Computed values

compound	case	method	remark	min E_seg vs. substitutional solute in bulk Al3Sc (E_seg < 0: segregation favored) [eV]
P_Al at the Σ5 (310)[001] STGB in L1₂ Al3Sc	one impurity atom per 1.06 nm²	DFT-PBEsol	not checked against measurements	-1.00